Calculated properties

Q: What does r²SCAN give for tetragonal La4FeCo2NiSi4 (P-42m)?
A: The computed electronic band gap is 0.0 eV.

Task: estimate the r²SCAN result for rhombohedral Cs4HgCdAsP (R3m).
Answer: volume per atom 42 Å3/atom

Task: estimate the r²SCAN+rVV10 result for orthorhombic Ru3Te5 (Pmn21).
Answer: volume per atom 22 Å3/atom

Q: What does r²SCAN give for ScRuN (P4/mmm)?
A: The heat of formation is -1.3 eV atom⁻¹.

Task: estimate the r²SCAN result for tetragonal SrCuO (P4/nmm).
Answer: heat of formation -1.9 eV atom⁻¹

Q: What does vdW-DF3-opt2 give for hexagonal Ti2Nb3Se6 (P63/mcm)?
A: The volumetric mass density is 6.91 g/cm³, the decomposition energy (negative if stable) is 62 meV per atom and the total DOS at the Fermi energy is 0.45 per eV per atom.

Q: What does HSE give for tetragonal Sr3La2Sb4 (P41212)?
A: The magnetization M is 0.0 Bohr magnetons per atom.

Q: What does r²SCAN+U give for monoclinic Ba2MnF7 (P21) (remark: the magnetic order is undecided)?
A: The magnetization M is 0.4 Bohr magnetons per atom.

Task: estimate the r²SCAN result for hexagonal Sc10Mg2Co7B16 (P6/mmm).
Answer: heat of formation -0.6 eV atom⁻¹

Task: estimate the r²SCAN result for VO(OH) (Pna21).
Answer: volume per atom 8 Å3/atom

Task: estimate the r²SCAN+rVV10 result for Pb2TiO6 (Pca21) (no spin).
Answer: volumetric mass density 8.46 g/cm³ and cohesive energy (E_coh) 4.93 eV atom⁻¹

Q: What does r²SCAN+DMFT at 600 K, paramagnetic give for hexagonal Sr2RuNbO6 (P-62c)?
A: The max. local √⟨m_z²⟩ (DMFT) is 1.25 Bohr magnetons and the largest long-lived local moment along one axis in paramagnetic DMFT is 0.00 Bohr magnetons.

Q: What does r²SCAN give for monoclinic Y3Al5O12 (Pm)?
A: The volumetric mass density is 4.94 g/cm³, the decomposition energy (negative if stable) is 108 meV per atom and the cohesive energy (E_coh) is 6.69 eV atom⁻¹.
As measured, Y3Al5O12 (garnet, Ia-3d) has a density of 4.56 g/cm³ (300 K).

Q: What does r²SCAN+rVV10 give for hexagonal YCuGe (P63/mmc)?
A: The bulk modulus K is 99 GPa.

Q: What does PBE0 give for hexagonal FeRhO3 (P63/mmc)?
A: The computed electronic band gap is 3.0 eV.

Q: What does r²SCAN+rVV10 give for orthorhombic PtSnO4(CO2) (Pmn21)?
A: The volume per atom is 12 Å3/atom.

Q: What does r²SCAN give for trigonal Au2RuMoO6 (P3)?
A: The volumetric mass density is 8.51 g/cm³, the decomposition energy (negative if stable) is 58 meV per atom, the cohesive energy (E_coh) is 4.73 eV atom⁻¹ and the total DOS at the Fermi energy is 0.20 per eV per atom.

Task: estimate the GGA-PBEsol result for orthorhombic Zr3CoC3 (Pmmm).
Answer: volume per atom 13 Å3/atom

Task: estimate the r²SCAN+rVV10 result for tetragonal Cu2FeGaTe4 (I-42m).
Answer: magnetization M 0.0 Bohr magnetons per atom

Q: What does r²SCAN+U give for monoclinic Pb8Ti8O23 (Pm)?
A: The magnetization M is 0.0 Bohr magnetons per atom.

Q: What does r²SCAN give for Y2Si (P-31m) (remark: the magnetic order is undecided)?
A: The magnetization M is 0.1 Bohr magnetons per atom.

Task: estimate the r²SCAN result for CaLa2IrO6 (P-1).
Answer: volume per atom 15 Å3/atom

Task: estimate the r²SCAN+rVV10 result for Ti2O3(SO4) (C2/c).
Answer: volume per atom 11 Å3/atom

Q: What does r²SCAN give for hexagonal Mn2Co3NiSi3 (P63/mcm)?
A: The magnetization M is 0.0 Bohr magnetons per atom.